Computed values

Calculations on La₃O₄ [P3̄m1, No. 164] with r²SCAN yield a shear modulus of 32 GPa and a Young's modulus of 87 GPa.

With r²SCAN, we obtain for strontium oxide (SrO) [R3̄m, No. 166] a formation energy of -2.9 eV per atom. In the lab, SrO (Fm-3m) shows a formation enthalpy of -140.5 kcal/mol (298 K).

Calculations on Zr₃NiBi₇ [Pnma, No. 62] with r²SCAN yield a volume of 25 Å³ per atom.

Calculations on Bi2Ru2O7 [Fd-3m] with r²SCAN yield a net magnetic moment of 0.0 μB per atom.